Computed values

Q: What does r2SCAN on r2SCAN+rVV10 geometries give for a vacuum-separated HfO2 (101) slab containing 5 cation planes and constructed from the tetragonal structure (space group P42/nmc) (indices for (a, b, c) = (3.6, 3.6, 5.2) Å, 1 NH3(ads) per 45 Å² on each side) (remark: not checked against measurements; it may have no barrier to the lower form; only metastable)?
A: The surface energy per unit area (mean of both faces, relative to the crystal and free NH3 at 0 K) is 0.85 J m⁻², the energy above the monoclinic bulk (space group P21/c), with NH3 referenced to the free molecule at 0 K is 384.0 meV per cation and the reaction energy per NH3 taken up by the bare film (negative if exothermic) is -1.307 eV.

Q: What does r2SCAN meta-GGA give for oxygen interstitial (O_i) in a-In-Ga-Zn-O with In:Ga:Zn = 2:1:2 (site of a peroxide dumbbell at defect charge 0, one O lying 2.05 Å from Ga and 2.24 Å from In, its partner 1.91 Å from Ga and 2.21 Å from In, Fermi level at EC, half of one O2 molecule as reference) (remark: a learned potential made the glass; not checked against measurements, and a related check on crystals missed; one site in one model)?
A: The defect formation energy E^f[X^q] for q = 0 is 0.85 eV and the defect formation energy E^f[X^q] for q = -2 is -0.19 eV.

Q: What does HSE06 (relaxed in HSE06) give for H interstitial in an amorphous Ga-Zn mixed oxide (Ga:Zn = 1:2 by moles of metal) (sample #4 (156 atoms), Fermi level at the CBM, relative to ½H2) (remark: a learned potential made the glass; not checked against measurements)?
A: The min. E_f over sites (charge state +1) is -0.72 eV, the energy of formation at the most favourable site (charge -1, only the hydride included at -1) is 0.23 eV and the formation energy of a hydroxyl with two nearby trapped electrons at the most stable site in charge state -1 is 0.28 eV.

Task: estimate the RPBE//r2SCAN+rVV10 result for the reaction PC4H11O3* → PC4H10O2* + HO* at a full inhibitor layer of butylphosphonic acid (bound by BuPO3H2 → PC4H10O3* + ½ H2; 5.4 per nm²) on bare (110) face of tungsten (1.48 nm² supercell) (remark: r2SCAN+rVV10 missed its lab check on layers' densities and losses; an unconfirmed saddle; other bonds change too).
Answer: largest barrier from any local minimum along the path 1.07 eV

Q: What does r2SCAN meta-GGA give for interstitial N in β-Si3N4 (P63/m) (net spin 1 μB at charge +2 and 0 μB at charge +1) (remark: one charge would lose its carrier to a band; from an extrapolated curve; such barriers missed their lab check, and real ones can be far lower)?
A: The non-radiative hole-capture barrier by Marcus theory, starting from charge state +1 is 0.39 eV.

Task: estimate the r2SCAN+rVV10 result for butanal adsorbed on AlN(0001) with every outermost Al atom capped, 75% by NH2 and 25% by NH3 (1.00 nm² supercell) (remark: a lower, reacted state exists; the polar slab has an unscreened field).
Answer: shortest adsorbate–surface O–H distance (O of the adsorbate, H of the surface) 2.34 angstrom and net Bader charge on the adsorbed molecule -0.02 e

Q: What does scalar-relativistic Hartree-Fock give for a neutral Be atom interacting with a neutral Cl atom in vacuum (lowest state found, referenced to the free atoms) (remark: not checked against measurements)?
A: The interaction energy at a separation of 1.3 Å is 2.207 eV, the interaction energy at a separation of 1.4 Å is -0.520 eV and the interaction energy at a separation of 1.5 Å is -2.158 eV.

Q: What does PBE0-D3(BJ) give for the gas-phase reaction Si2H6 → SiH3 + SiH3?
A: The Si-Si distance to the leaving ligand in the reactant is 2.338 Å, the sum of Wiberg-Mayer bond orders to the leaving ligand is 1.01, the relaxed force constant of the dissociating bond is 170 N/m and the vertical bond dissociation energy, electronic energy only is 324 kJ/mol.

Q: What does r2SCAN+rVV10 give for wurtzite Al0.75Sc0.25N doped with Zr (6.25% of cation sites), charge-compensated by cation vacancies (2.08% of cation sites) (film orientation (0001), +3% biaxial strain, single quasi-random Al32Sc12Zr3N48 supercell, mono-domain) (remark: not checked against measurements)?
A: The piezoelectric stress coefficient e31 is -0.66 C m⁻², the piezoelectric stress coefficient e15 is -0.02 C m⁻² and the piezoelectric stress constant e31,f of a clamped thin film is -30.34 C m⁻².

Q: What does harmonic transition-state theory on r2SCAN+rVV10//rev-vdW-DF2 give for the reaction NH3* + F* → NH2* + HF* on Al-terminated γ-TiAl(110) (remark: the same calculation in rev-vdW-DF2 missed its lab check on barriers; a lower minimum lies just before the saddle; the slab's lower magnetic state isn't used)?
A: The log₁₀(k1/s⁻¹), forward step, per site with θ = 1 for each adsorbed reactant, T = 200 °C is -4.6, the log₁₀(k1/s⁻¹), forward step, per site with θ = 1 for each adsorbed reactant, T = 300 °C is -1.6 and the log₁₀(k1/s⁻¹), forward step, per site with θ = 1 for each adsorbed reactant, T = 400 °C is 0.5.

Task: estimate the optB88-vdW//rev-vdW-DF2 result for the reaction Rh(cyclo[CH2CHCHCHCHCH])* → Rh* + cyclo[CH2CHCHCHCHCH]* on Rh(111) (remark: the same calculation in rev-vdW-DF2 missed its lab check; DFT didn't follow the whole path).
Answer: energy barrier for the surface reaction from the adsorbed initial state 0.79 eV

Task: estimate the HSE06+rVV10 on r2SCAN+rVV10 geometries result for one nickel atom on an unsupported, defect-free monolayer of 1H-MoTe2 (remark: not checked against measurements).
Answer: Eb for penetration through the sheet, from the landing site 0.28 eV

Task: estimate the HSE06+D3(BJ) result for an O dangling bond (backed by three Hf) near the interface of amorphous HfO2 on monolayer WS2 (1.4 Å into the amorphous HfO2 from interface 2, total charge 0, reaction: O-H + H′2 → O-H′ + HH′) (remark: one path at one site in one model; not checked against measurements).
Answer: activation energy of the forward reaction 1.01 eV, back-reaction barrier, Eb,rev 1.01 eV and reaction energy ΔEr (EFS − EIS) 0.00 eV

Task: estimate the LAK ΔSCF on r2SCAN geometries result for an In atom (neighbours O at 2.01, 2.06, 2.12, 2.25 and 2.29 Å; nearest metal Zn at 3.02 Å; 2.56 Å from the defect) at interstitial H (charge +1; as a hydroxyl; nearest metals Zn at 2.3 Å, In at 2.6 Å, In at 2.7 Å, In at 2.8 Å and In at 2.8 Å) in amorphous In-Zn oxide (In:Zn = 2:1) (remark: not checked against measurements; a learned potential made the glass; without the cell's charged background, about 0.2 eV higher per unit of positive charge).
Answer: XPS chemical shift ΔEb of the In 3d level relative to its mean in the defect-free film -0.04 eV

Task: estimate the rev-vdW-DF2 on r2SCAN+rVV10 geometries result for one Re atom on free-standing pristine monolayer GaS (remark: not checked against measurements; may not be converged; the highest hop lies on one face, not in the crossing).
Answer: penetration barrier through the sheet from the most stable site 4.08 eV

Task: estimate the r2SCAN meta-GGA result for an extra Ni atom in hydrogenated amorphous silicon nitride (SiN:H) with 20% H (charge 0, mean over cells) (remark: the glass is a bond-switching model).
Answer: Bader charge of Ni in the initial-state minimum before the hop -0.08 e, total magnetic moment in the initial state of migration 0 μB, nearest-neighbour distance of Ni in the initial state of migration 1.51 angstrom and initial-state strain energy of the glass matrix for migration 2.54 eV